First-principles data

[rev-vdW-DF2] RuF5 adsorbed on Ru(0001) precovered with 11.8 H per nm², 1.02 nm² cell: shortest ruthenium-ruthenium bond from adsorbate to surface = 2.52 angstrom, d_min(F–Ru), adsorbate F to surface Ru = 2.10 angstrom, longest Ru-F bond length in the adsorbate = 2.06 angstrom
[GGA-PBEsol] (101)-oriented alpha-cristobalite SiO2 with 4.9 Q3 Si-OH surface sites per nm², band of the Si-O stretch of OH bonded to Si (mixed with the motion of the slab's own bonds; bend of OH bonded to Si; the 2nd highest in wavenumber of 3 such; 2 modes per cell) at the reacting site after the step O-H* + Si(nPr)(OMe)3 → O-Si(OMe)3* + C3H8, supercell cross-section 1.6 nm² (remark: not checked against measurements; the product may have lower forms; rough, from few k-points): in-plane infrared intensity Ix + Iy per cell = 210 km/mol
[rev-vdW-DF2//r2SCAN+rVV10] otherwise unpassivated InAs(110) surface, reaction Ga(C2H5)2* → GaC2H5* + H* + C2H4(g) (β-hydride elimination; the group's β H atom goes to a surface In atom that is bonded to its site) at two bonded surface atoms (In-H and As-Ga(C2H5)2), periodic surface cell, 1.57 nm² (remark: not checked against measurements): Ea = 1.65 eV, reverse barrier from the adsorbed products = 0.68 eV
[DD-PBE0 on HSE06 geometries] diamond (carbon), Be_C–Mg_C pair, charge -1, spin 1/2, about Cs symmetry, nucleus: C with 4 C at 1.49 to 1.55 Å, 1.49 Å from the atom with the most spin: A_iso(¹³C) = -15.7 MHz, dipolar part of the ¹³C hyperfine interaction, (A∥ − A_iso)/2 = 1.00 MHz, net spin within the atom's Voronoi cell = -0.003 electrons
[r2SCAN molecular dynamics] boron nitride (BN) (space group F-43m), B primary knock-on atom (PKA), PKA bonded to 4 N, 184-atom supercell, 0 K, recoil along [-1 1 0.2], 43° from the direction to a bonded neighbor, impact parameter 0.3 Å relative to the B atom 2.5 Å ahead: max. KE of any other atom (E_PKA = 29.7 eV) = 3.9 eV, max. KE of any other atom (E_PKA = 32.6 eV) = 4.7 eV, max. KE of any other atom (E_PKA = 35.7 eV) = 5.8 eV, max. KE of any other atom (E_PKA = 42.8 eV) = 8.2 eV, max. KE of any other atom (E_PKA = 51.4 eV) = 11.4 eV, max. KE of any other atom (E_PKA = 61.6 eV) = 15.4 eV
[DFT-LDA] (Y, Gd)-codoped HfO2 in the antipolar Pbca structure (6.25% and 6.25% cation substitution, respectively, with compensating vacancies at 3.12% of O sites), zero stress, one Hf28Y2Gd2O62 special quasirandom structure (SQS) (remark: not checked against measurements): smallest pseudocubic lattice constant = 5.018 angstrom, intermediate-length cell edge in the pseudocubic setting = 5.065 angstrom, largest pseudocubic lattice parameter = 5.162 angstrom
[HSE] ZB indium phosphide, In_P center, charge +3, spin 1/2, about Cs symmetry, nucleus: In with 4 P at 2.54 to 2.58 Å, 6.51 Å from the atom with the most spin, mean of 2 alike (remark: this charge is never the stable one; the isotropic part lacks core polarization): isotropic part of the ¹¹⁵In hyperfine interaction = 18.4 MHz, ¹¹⁵In dipolar hyperfine coupling T (A∥ = A_iso + 2T) = 2.49 MHz
[r²SCAN] monoclinic HfO2 (space group P21/c), La on Hf's site next to interstitial Cu, charge 0, atom: O with 1 Cu at 1.96 Å, 2 Hf at 2.11 to 2.12 Å and 1 La at 2.44 Å, 2.0 Å from the defect: net Bader charge on O in the ground state = -1.28 e, Δq_Bader(O) relative to the pristine bulk = 0.02 e
[PBE0-D3(BJ)/SMD//B3LYP-D4 with no outer waters] [Ce(SO4)(H2O)7]²⁺ + SO4²⁻ = [Ce(SO4)2(H2O)5] + 2 H2O (aqueous), ligand, in any protonation state: sulfate (remark: the same calculation in ωB97M-V/SMD missed its lab check; the method's mean absolute error on like measurements is 10.0 log units): binding constant expressed as log10 K at 25 °C = 18.0
[G0W0@ωB97X-D3(BJ)//ωB97X-D3(BJ)] gaseous CFCl3, name: trichlorofluoromethane (remark: not checked against measurements): BE of occupied level 8 (levels counted from the highest, degeneracies grouped) = 21.9 eV, BE of occupied level 9 (levels counted from the highest, degeneracies grouped) = 26.1 eV, BE of occupied level 10 (levels counted from the highest, degeneracies grouped) = 29.2 eV, BE of occupied level 11 (levels counted from the highest, degeneracies grouped) = 39.6 eV
[optB88-vdW//rev-vdW-DF2] reaction CH4* → CH3* + H* on Ni-terminated δ-Ni2Si(100) (axes b < a < c) precovered with 7.6 CH3 per nm², cell cross-section 1.05 nm^2 (remark: the same calculation in rev-vdW-DF2 missed its lab check on clean surfaces' barriers; the layer rearranges into a higher form than its reference, and a lower one may exist; the search may have missed a lower arrangement of the layer): barrier height from the adsorbed reactant to the transition state = 1.97 eV, reverse reaction barrier with respect to separately adsorbed products = 0.29 eV, transition-state energy referenced to the vapour-phase reactant = 1.79 eV, ΔΔE_TS (covered − clean, each vs. gas phase) = 1.14 eV
[rev-vdW-DF2] Si(001)-(2×1):H surface (termination intact outside the sites involved), band of the Ge-H stretch of GeH bonded to Ge and two Si (one mode per cell) at the reacting site before the step Br* + H* → HBr(g) (at the two atoms of one dimer (Ge-Br and Ge-H)), supercell cross-section 2.4 nm²: average length of the stretching bonds = 1.551 angstrom
[r2SCAN-D4//ωB97X-D3(BJ)] vapor-phase conversion of WHCl4 and BH3 into WH2Cl3 and BH2Cl by exchange of ligands (remark: not checked against measurements; a structure keeps a stray imaginary mode; strong spin-orbit coupling is left out): 298 K reaction enthalpy = -17.0 kJ mol⁻¹
[harmonic transition-state theory on optB88-vdW//rev-vdW-DF2] reaction Mo(CH3NCH2)(N(CH3)2)3* → Mo(N(CH3)2)3* + CH3NCH2* on Mo/Si-terminated tetragonal MoSi2(110) (remark: the same calculation in rev-vdW-DF2 missed its lab check on barriers): log10(kf/s⁻¹) at 200 °C = 3.9, log10(kf/s⁻¹) at 300 °C = 5.6, log10(kf/s⁻¹) at 400 °C = 6.8, log10 of the reverse rate constant in s⁻¹ at 300 °C, per site at unit coverages = -3.5
[HISS] oxygen vacancy near the a-SiO2/a-InGaZnO4 interface, a-SiO2 side of interface 2, d = 5.6 Å (remark: one site in one model; one charge is only metastable; the same calculation in HSE06 missed its lab check): +2/+1 trap level above the valence band edge of amorphous InGaZnO4 = 4.75 eV
[HSE] 4H-silicon carbide, Si_i center, 4H polytype, charge +1, spin 1/2, about C1 symmetry, nucleus: Si with 4 C at 1.82 to 2.02 Å and 1 Si at 2.36 Å, with the most spin (remark: this charge is never the stable one; probably depends on the cell's size; sensitive to the k-mesh; rough, as it's sensitive to the k-mesh; the isotropic part lacks core polarization): isotropic HFCC of ²⁹Si = -27.5 MHz, axial component b of the ²⁹Si hyperfine tensor (A∥ = a + 2b) = -5.91 MHz